[r2SCAN+rVV10] freestanding Hf₀.₅Zr₀.₅O₂ membrane with (001) faces and 6 cation layers, derived from the tetragonal P42/nmc polymorph, indexed on a 3.6 × 3.6 × 5.2 Å cell, Hf and Zr in alternate planes, at +1.5% biaxial strain, bare, held to its symmetry (remark: the same calculation in HSE06 missed its lab check; keeps its phase only while its symmetry is held; the k-mesh can miss a band edge): ionisation energy (from the bulk band edge, mean of both faces) = 8.00 eV
[one-shot HSE06 on r2SCAN+rVV10 orbitals and geometries] freestanding HfO₂ membrane with (111) faces and 4 cation layers, derived from the polar oIII polymorph (Pca2_1), P ∥ c, 1×2 cell, 1 O²⁻ moved (P− face → P+ face) per 90 Å² (remark: not checked against measurements; the k-mesh can miss a band edge): ionisation energy (polarization's positive face) = 7.97 eV, ionisation energy (polarization's negative face) = 7.61 eV, electron affinity (polarization's positive face) = 2.40 eV, electron affinity (polarization's negative face) = 2.04 eV, calculated band gap (counting any surface states) = 5.57 eV